With DFT (LDA), we obtain for L11 PtCu in R-3m (-0.5% biaxial strain in the (0001) plane) a theoretical electronic band gap of 0.0 eV.
Calculations on ordered Si0.625Ge0.375 in P-43m with DFT-PBEsol yield a theoretical electronic band gap of 0.4 eV.